Calculated properties

Calculations on the (100) surface of CdSc4InO8 (F-43m) with DFT (r2SCAN) yield an E_surf of 0.7 J m⁻².
Calculations on a CoFeSi2(20-1) slab (P2_1) with DFT (r2SCAN) yield an E_surf of 2.4 J m⁻².